Computed values

crystal, space group, functional, energy of formation [eV per atom]
Ir2PtNiSi4, Amm2, DFT (PBEsol), -0.6